Calculated properties

- hexagonal Ca3As2P [P-62m], +0.75% uniaxial strain along [0001]: DFT (r2SCAN) strain energy 0.436 meV atom⁻¹, uniaxial stress (tension positive) 0.729 GPa
- tetragonal NaBaSF [P4/nmm], +2.4% uniaxial strain along [001]: MACE-MPA-0 (machine-learned potential) volume per atom 24 Å³ per atom